cubic Ca$_{2}$Nb$_{2}$O$_{7}$ (Fd$\bar{3}$m), Au$_{Nb}$, 1 out of 8
functional: r²SCAN
lattice constant a: 10.42 Å
mean distance from the doped site to its 6 nearest neighbours: 1.985 Å
change in volume per atom: -0.484 %

trigonal Ni$_{2}$Cu$_{4}$Al$_{9}$ (P$\bar{3}$m1), Co$_{Cu}$ (next to 8 Al and 3 Ni), 1 out of 12
functional: r²SCAN
lattice constant a: 4.078 Å
lattice constant c: 14.69 Å
mean distance from the doped site to its 11 nearest neighbours: 2.531 Å
change in volume per atom: -0.512 %

tetragonal ZrTa$_{2}$C$_{3}$ (I4/mmm)
functional: r²SCAN
lattice constant a: 3.213 Å
lattice constant c: 13.60 Å

tetragonal MgY$_{2}$CrB (P4/mmm)
functional: r²SCAN
lattice constant a: 5.202 Å
lattice constant c: 4.129 Å
density: 3.937 g/cm³
mean distance to the nearest neighbour: 2.530 Å
mean distance from Cr to its 2 nearest neighbours: 2.065 Å

CuO (P42/mmc), P substituting for O, 12.5% P
functional: r²SCAN
lattice constant a: 2.971 Å
lattice constant c: 5.239 Å
mean distance from the doped site to its 4 nearest neighbours: 2.101 Å
change in volume per atom: 7.751 %

CaMg2AsBi (P3m1)
functional: r²SCAN
lattice constant a: 4.550 Å
lattice constant c: 7.418 Å

hexagonal RbCaCO$_{3}$F (P$\bar{6}$m2)
functional: HSE06
lattice constant a: 5.170 Å
lattice constant c: 4.593 Å
density: 3.195 g/cm³
mean distance to the nearest neighbour: 1.795 Å
shortest distance between two atoms: 1.279 Å

Cd4S3Se (Pmn21), Pb substituting for Cd (site 1 of 3), 1 in 16
functional: r²SCAN
lattice constant a: 8.484 Å
lattice constant b: 7.383 Å
lattice constant c: 6.833 Å
mean distance from the doped site to its 4 nearest neighbours: 2.846 Å
change in volume per atom: 2.036 %